Calculations on interstitial In atom in the vicinity of the a-HfO₂/a-In₃GaZn₂O₈ interface (0.5 Å into the amorphous HfO2 from interface 1, bonded to 5 O at charge +3, bonded to 5 O + 1 Zn at charge +1) with TASK (remark: one site in one model; includes a wider rearrangement of the stack; the defect moves or rebonds away from this site; not converged with the cell's size; the same calculation in HSE06 missed its lab check) yield a (+3/+1) charge transition level above the VBM of amorphous In₃GaZn₂O₈ of 1.64 eV.

Calculations on substitutional carbon (C_O) with additional hydrogen near the a-Al₂O₃/a-In₃GaZn₂O₈ heterointerface (2.3 Å into the amorphous In3GaZn2O8 from interface 1) with TASK (remark: one site in one model; a metastable level in HSE06; the glass itself may hold the carrier; includes a wider rearrangement of the stack; its depth differs with its charge; the same calculation in HSE06 missed its lab check) yield a (+4/+3) charge transition level above the VBM of amorphous In₃GaZn₂O₈ of 0.39 eV, a (+2/+1) charge transition level above the VBM of amorphous In₃GaZn₂O₈ of 0.70 eV and a (+1/0) charge transition level above the VBM of amorphous In₃GaZn₂O₈ of 1.59 eV.